Calculated properties

* SnIr₂LaSb [#67], substitutional Ga on the Sn site, 1 in 6: HSE06 substitution energy -0.14 eV